{"compound": "amorphous InGaZnO4 of low density (5.24 g/cm³)", "system": "O atom (bonded to 2 Ga and 1 Zn; 3.81 Å from the defect) at an O vacancy (charge +2; the missing O was bonded to 1 In, 1 Ga and 1 Zn; nearest metals In at 2.5 Å, Zn at 2.7 Å, Ga at 2.8 Å, Zn at 3.0 Å and In at 3.1 Å)", "method": "LAK on r2SCAN geometries", "remark": "such values missed their lab check; a learned potential made the glass", "¹⁷O quadrupole coupling constant (C_Q) [MHz]": 4.37}